crystal  symmetry  system  method  remark  ordinary weak-field Hall coefficient at 295 K (negative if electron-like) [×10⁻¹⁰ m³/C]
Ni2NbAl  Fm-3m  r2SCAN structure  PBEsol + Boltzmann transport with a constant mean free path  the same calculation in r2SCAN missed its lab check; the lattice has imaginary phonons at 295 K in one or more functionals  2.97